Simulation summary

| Crystal | Space group | System | Method | Result |
|---|---|---|---|---|
| Pd2Sn3 | P63/mmc | (0001) surface, 19.5 Å film | GGA-PBEsol | density of states within about 0.2 eV of the Fermi level 0.437 states/eV per atom |
| orthorhombic WSTe | Pmma | sheet, 1 layer | TASK | ionization potential 4.88 eV |
| VMo3 | - | (010) film, about 9 Å thick ({110} on the underlying cubic axes) | r²SCAN | work function 4.66 eV |
| InGa2AlP4 | P3m1 | Tl substituting for In, 1 in 4 | r2SCAN+SOC | substitution energy 1.14 eV |